Simulation summary

| formula | case | theory | remark | result |
|---|---|---|---|---|
| (100) HfF4 surface | ligand transfer F* + AlCl(CH3)2 → Cl* + AlF(CH3)2, which hands Cl to a top Hf atom (originally bonded to 6 F; already with 1 Cl in place of as many F), simulation cell with a 1.52 nm² cross-section parallel to the surface | RPBE//r2SCAN+rVV10 | r2SCAN+rVV10 missed its lab check on barriers; a higher saddle may lie on the way; a lower path may exist; the saddle may be that of another motion | Ea from the adsorbed state 0.60 eV; ETS − E_separated reactants 0.20 eV; Ea,rev (from the adsorbed products) 0.12 eV; effective barrier including desorption, defined as the largest rise from any state to a later state 1.14 eV |
| (01-12) GaF3 at the fivefold site | ligand transfer F* + BBr3 → Br* + BFBr2, which hands Br to a top Ga atom (originally bonded to 5 F), simulation cell with a 2.01 nm² cross-section parallel to the surface | r2SCAN+rVV10 | this method missed its lab check on barriers; a lower path may exist; the saddle may be that of another motion | Ea from the adsorbed state 0.14 eV; ETS − E_separated reactants -1.16 eV; Ea,rev (from the adsorbed products) 0.13 eV |
| bare cubic TaN(100), distorted | reaction MoO2Cl* → MoO2* + Cl* (further dissociation; following MoO2Cl2 → MoO2Cl* + Cl*; the grafted Mo is bonded to one N and one Ta of the surface), 1.54 nm² cell | RPBE//r2SCAN+rVV10 | not checked against measurements; a higher saddle may lie on the way; its electronic state is in doubt; other bonds change too; the forward barrier counts from a state in which a bond has already changed; the ideal slab's distortion is peculiar to this cell; the saddle covers only a later part of the step; the saddle may be that of another motion; the starting surface has a lower form | E_act, measured from the start of the reaction coordinate 0.04 eV |
| otherwise clean Ge(001)-(2×1) surface | reaction NH* → N* + H* (decomposition of an adsorbed fragment; the group's H moves to a surface Ge atom that is bonded to its site) bridging neighbouring atoms of two dimers in one row (Ge and Ge), cell cross-section 2.56 nm² parallel to the surface | HSE06-D3(BJ)//r2SCAN+rVV10 | r2SCAN+rVV10 missed its lab check on barriers; the surface rearranged as it relaxed | barrier height 2.60 eV; reverse barrier 1.46 eV |
| adsorbate-free Si(001)-(2×1) strained biaxially by +1.5% in the surface plane | reaction C (second layer) + Si (top layer) → C (top layer) + Si (second layer) (direct exchange between the top two layers; the two bonded atoms swap places directly, with no adatom or vacancy to help), cell cross-section 2.44 nm² parallel to the surface | HSE06-D3(BJ)//r2SCAN+rVV10 | not checked against measurements; its electronic state is in doubt; the reference surface relaxed to a lower form | E_act, greatest rise from an energy minimum to a first-order saddle point 1.68 eV; reverse activation energy, taken as the largest rise from a minimum to a saddle point 2.24 eV |
| otherwise bare AlSb(110) | reaction C2H5* + H* → C2H6(g) (recombinative desorption) at two bonded surface atoms (Al-C2H5 and Sb-H), cell cross-section 1.61 nm² parallel to the surface | ωB97M-V//r2SCAN+rVV10 | r2SCAN+rVV10 missed its lab check on barriers | barrier height 1.43 eV; activation energy of the reverse reaction starting from the adsorbed products 1.78 eV |
| (110) MgF2 surface | ligand transfer F* + Ga(CH3)3 → CH3* + GaF(CH3)2, which hands CH3 to a top Mg atom (originally bonded to 5 F), simulation cell with a 1.58 nm² cross-section parallel to the surface | HSE06-D3(BJ)//r2SCAN+rVV10 | r2SCAN+rVV10 missed its lab check on barriers; a lower path may exist; no saddle was found; the ligand ends on another atom | Ea from the adsorbed state 2.62 eV |
| (100) LiF surface | ligand transfer F* + GaCl3 → Cl* + GaFCl2, which hands Cl to a top Li atom (originally bonded to 5 F), simulation cell with a 1.18 nm² cross-section parallel to the surface | RPBE//r2SCAN+rVV10 | r2SCAN+rVV10 missed its lab check on barriers; no saddle was found; the product has a lower form | Ea from the adsorbed state 2.21 eV |
| Si(100)-(2×1) slab fully Cl-capped at the dimers, one Cl per dimer atom | etch step (*O)2(*SiCl)SiCl + Cl(g) → (*O)(*SiCl)SiCl2 + *O• (Cl• breaking the Si-O back bond, from the Si side; O inserted in two of its back bonds), simulation cell with a 1.18 nm² cross-section parallel to the surface | HSE06-D3(BJ)//r2SCAN+rVV10 | this method missed its lab check on barriers; a lower path may exist; any barrier to the etchant's arrival is left out; its electronic state is in doubt; other bonds change too; semilocal DFT tends to lower or remove radicals' barriers; the saddle covers only a later part of the step | transition-state energy relative to the initial state of the path 0.08 eV |
| pristine InP(110) surface | etch step *InBr + Br2(g) → *InBr-Br + Br (on 1 P), where Br is shared with In (Br2 splitting its Br-Br bond; once the site has reacted with 1 Br2), simulation cell with a 1.47 nm² cross-section parallel to the surface | r2SCAN+rVV10 | not checked against measurements; a higher saddle may lie on the way; a lower path may exist; the saddle covers only a later part of the step | transition-state energy relative to the initial state of the path 0.59 eV; ETS − E_separated reactants -1.85 eV |
| Si(001)-2×1 topped by a layer of Ge and otherwise clean | reaction CH2* → CH* + H* (decomposition of an adsorbed fragment; the group's H moves to a surface Ge atom that is two bonds from its site) bridging the two atoms of one dimer (Ge and Ge), calculated in a cell of 2.36 square nanometers | rev-vdW-DF2//r2SCAN+rVV10 | r2SCAN+rVV10 missed its lab check on barriers | activation energy Ea 2.54 eV; reverse barrier 1.28 eV |
| α-cristobalite SiO2(101) with 4.9 single Si-OH groups per nm² | reaction O-BiCl2* + Sb(SiMe3)3 → O-BiCl(Sb(SiMe3)2)* + SiMe3Cl (ligand swap with a co-reactant; following O-H* + BiCl3 → O-BiCl2* + HCl; the grafted Bi is bonded to one O of the surface), cell cross-section 1.63 nm² parallel to the surface | rev-vdW-DF2//r2SCAN+rVV10 | not checked against measurements | Ea from the adsorbed state 0.88 eV; ETS − E(separated reactants) -0.16 eV; activation energy of the reverse reaction starting from the adsorbed products 0.93 eV; energetic span of the reaction path, desorption included (largest rise from any state to a later one) 0.88 eV |
| pristine InAs(110) surface | etch step (*As)(*Br)InBr2 → the surface without it + InBr3(g) (InBr3 leaving; once the site has reacted with 3 Br2), simulation cell with a 1.57 nm² cross-section parallel to the surface | HSE06-D3(BJ)//r2SCAN+rVV10 | not checked against measurements; a lower path may exist; no saddle was found | activation energy barrier 1.67 eV |
| −1.5% in-plane-strained GaN(10-10) with no spectator adsorbates | reaction CH3* + H* → CH4(g) (recombinative desorption) at two bonded surface atoms (Ga-CH3 and N-H), cell cross-section 1.28 nm² parallel to the surface | r2SCAN+rVV10 | this method missed its lab check on barriers | barrier height 2.43 eV; activation energy of the reverse reaction starting from the adsorbed products 1.00 eV |
| hydroxylated m-HfO2(-111) with 2.3 terminal and 2.3 bridging OH/nm² | etch step *Hf + *OH + HF(g) + HF(g) → *Hf-F + HF(g) + H2O(g) (HF turning OH into H2O, with a second HF as the proton's relay), simulation cell with a 1.31 nm² cross-section parallel to the surface | r2SCAN+rVV10 | not checked against measurements; no saddle was found | transition-state energy relative to the initial state of the path 0.00 eV |
| amorphous phase of AlN | reaction Al-N + H2S → Al-SH + H-N of one molecule with one Al-N bond, bond with min. ETS among those tested | PBE0-D3(BJ) on r2SCAN+rVV10 geometries | barely checked against measurements; a learned potential made the glass; probably about 0.2 eV too low, to judge by coupled cluster on molecules; the search is unsure in glasses with a metal; the molecule may have easier ways to react; the attacked bond doesn't fully break | ΔE‡ relative to the molecule's lowest minimum beside the bond 0.61 eV |
| H-passivated InN(0001) | reaction In(CH3)3(g) + H* → In(CH3)2* + CH4(g) (exchange with a surface group; the molecule's C atom bonds to the surface group's H atom, and the rest of the molecule stays on the surface) at a surface In atom, 0.75 ML H coverage, 1.30 nm² surface cell | r2SCAN+rVV10 | not checked against measurements; a carrier lies partly on the slab's underside; other bonds change too | E_act, measured from the start of the reaction coordinate 1.54 eV; ETS − E(separated reactants) -0.05 eV |
| bare Ta(110) | reaction ZnEt* → Zn* + Et* (further dissociation; following ZnEt2 → ZnEt* + Et*; the grafted Zn is bonded to three Ta of the surface), 1.23 nm² cell | RPBE//r2SCAN+rVV10 | not checked against measurements | barrier height 0.81 eV; reverse barrier 0.47 eV |
| bare Pd(111) | reaction SiH4 → SiH3* + H* (dissociative adsorption), 1.05 nm² cell | r2SCAN+rVV10 | this method missed its lab check on barriers; no saddle was found; r2SCAN+rVV10's magnetism here may be an artefact | E_act, measured from the start of the reaction coordinate 0.00 eV |
| hydroxylated bixbyite In2O3(111), with 3.4 bridging OH per nm² | etch step *In + *OH + HF(g) + HF(g) → *In-F + HF(g) + H2O(g) (HF turning OH into H2O, with a second HF as the proton's relay), 1.78 nm² cell | HSE06-D3(BJ)//r2SCAN+rVV10 | not checked against measurements; a barrierless path may exist; a higher saddle may lie on the way; the saddle covers only a later part of the step; the saddle may be that of another motion | activation energy barrier with the start of the path taken as zero 0.09 eV; energy of the transition state with respect to the infinitely separated reactants -2.19 eV |
| NH2/NH-terminated β-Si3N4(0001) (6.0 NH2/nm², 6.0 NH/nm²) | etch step (*N)2(*NH)Si(OH) + H2O(g) + NH3(g) → (*N)2Si(OH)2···*NH2 + NH3(g) (H2O adding across the Si-N back bond (to *NH), with NH3 as the proton's relay), computational cell spanning 1.50 nm² in the surface plane | HSE06-D3(BJ)//r2SCAN+rVV10 with a CCSD(T) cluster correction | r2SCAN+rVV10 missed its lab check on barriers; a higher saddle may lie on the way; a lower path may exist; the saddle covers only a later part of the step | Ea (from the adsorbed state) 2.81 eV; energy of the transition state with respect to the infinitely separated reactants 1.96 eV |
| fluorinated α-Al2O3(0001), with 15.3 F per nm² | ligand transfer F* + TiCl4 → Cl* + TiFCl3, which hands Cl to a top Al atom (originally bonded to 3 O and 3 F; already with 1 Cl in place of as many F), 1.37 nm² cell | ωB97M-V//r2SCAN+rVV10 | r2SCAN+rVV10 missed its lab check on barriers; a higher saddle may lie on the way; a surface atom is also pulled from its site | Ea from the adsorbed state 2.14 eV; ETS − E_separated reactants 1.74 eV; Ea,rev (from the adsorbed products) 0.20 eV |
| α-AlF3(01-12) at its fivefold-coordinated site | ligand transfer F* + AlH(CH3)2 → H* + AlF(CH3)2, which hands H to a top Al atom (originally bonded to 5 F), simulation cell with a 1.92 nm² cross-section parallel to the surface | RPBE//r2SCAN+rVV10 | r2SCAN+rVV10 missed its lab check on barriers; a lower path may exist; the saddle may be that of another motion | Ea from the adsorbed state 2.14 eV; ETS − E_separated reactants 0.63 eV; Ea,rev (from the adsorbed products) 1.99 eV; effective barrier including desorption, defined as the largest rise from any state to a later state 2.14 eV |
| hydroxylated anatase TiO2(001) with 4.7 terminal OH/nm² | reaction OH* + AcOH → OAc* + H2O (surface group's replacement), cell cross-section 1.28 nm² parallel to the surface | HSE06-D3(BJ)//r2SCAN+rVV10 | not checked against measurements; a higher saddle may lie on the way; the saddle covers only a later part of the step | Ea from the adsorbed state 0.37 eV; ETS − E(separated reactants) -0.59 eV; energetic span of the reaction path, desorption included (largest rise from any state to a later one) 1.01 eV |